BaLa₅Sb₆(010) (C2/m), 6.9 Å thin film | HSEsol | density of states within about 0.2 eV of the Fermi level 0.602 states/eV per atom
MgHf2In3 (Cmmm), (100) surface, 4.2 Å film | DFT (r2SCAN) | density of states within about 0.2 eV of the Fermi level 0.904 states/eV per atom